formula & symmetry & system & functional & remark & result \\
\hline
rock-salt PbTe & Fm-3m, #225 & +3.6% uniaxial deformation along [111], cell otherwise fixed & SG4 & - & minimum optical phonon frequency ω$_{min}$ at the Γ point (imaginary modes negative) 27.38 1/cm \\
Ba$_3$SrNb$_2$O$_9$ & P-3m1, #164 & (10-10) in-plane biaxial strain of -4.5% & DFT-HSE06 & - & minimum optical phonon frequency ω$_{min}$ at the Γ point (imaginary modes negative) -119.2 1/cm \\
Cs2HgGeSe4 & I-42m & - & DFT-PBEsol & - & minimum optical phonon frequency ω$_{min}$ at the Γ point (imaginary modes negative) 34.50 1/cm \\
NbVO5 & Pmn21 & +2.4% biaxial strain in the (001) plane & DFT-PBEsol & - & minimum optical phonon frequency ω$_{min}$ at the Γ point (imaginary modes negative) -85.52 1/cm; average electronic part of the relative permittivity 5.389; orientationally averaged refractive index in the long-wavelength limit 2.321 \\
Ni3Sn4 & C2/m & at 20 GPa & PET-OMat-S (machine-learned potential) & - & minimum optical phonon frequency ω$_{min}$ at the Γ point (imaginary modes negative) 109.5 1/cm \\
In$_2$PdClBr$_3$ & Amm2, #38 & - & DFT-PBEsol & - & minimum optical phonon frequency ω$_{min}$ at the Γ point (imaginary modes negative) 35.58 1/cm \\
NbAuAl$_2$ & P4/mmm, #123 & - & PET-OMat-S (machine-learned potential) & - & minimum optical phonon frequency ω$_{min}$ at the Γ point (imaginary modes negative) 96.94 1/cm \\
PdCuGa4 & P4/mmm & - & DFT-PBEsol & - & minimum optical phonon frequency ω$_{min}$ at the Γ point (imaginary modes negative) 81.43 1/cm; basal-plane ρ$_e$-ph at room temperature 9.364 uOhm cm; phonon resistivity ρ$_{ph}$ parallel to c at room temperature 10.86 uOhm cm; dimensionless electron–phonon coupling λ$_{el}$-ph 0.513; electron mean free path λ (300 K) 9.581 nm \\
GaGeSb & P-3m1, #164 & - & DFT (LDA) & - & minimum optical phonon frequency ω$_{min}$ at the Γ point (imaginary modes negative) 40.87 1/cm \\
zinc-blende GaAs & - & under +1.5% shear between [110] and [001] & GFN1-xTB (tight binding) & - & minimum optical phonon frequency ω$_{min}$ at the Γ point (imaginary modes negative) 210.0 1/cm \\
Te$_3$SeO$_8$ & C2, #5 & under 2 GPa pressure & DFT-PBEsol & - & minimum optical phonon frequency ω$_{min}$ at the Γ point (imaginary modes negative) 62.20 1/cm \\
BaAs$_2$ & P2$_1$/m, #11 & - & MACE-MPA-0 (machine-learned potential) & doubtful: it relaxed to a cell whose proportions differ from the given one's by over 8% & minimum optical phonon frequency ω$_{min}$ at the Γ point (imaginary modes negative) 37.80 1/cm \\